{"compound": "Rb2Te2", "space_group": "P-62m", "method": "r2SCAN+rVV10", "G-modulus [GPa]": 7, "Young's modulus of elasticity [GPa]": 17}